Simulation summary

PdFeOTe (P4/nmm), uniaxial [110] strain of -0.5% | GGA-PBEsol | net magnetization: 0.77 Bohr magnetons per atom
SrEuPt$_2$Ge$_6$ (Amm2) | r²SCAN | net magnetization: 0.69 Bohr magnetons per atom
Rb3Cr3TeS5 (Cm) | GGA-PBEsol | net magnetization: 0.75 Bohr magnetons per atom
TiFe$_4$Au (F-43m) | r²SCAN (remark: doubtful) | net magnetization: 1.48 Bohr magnetons per atom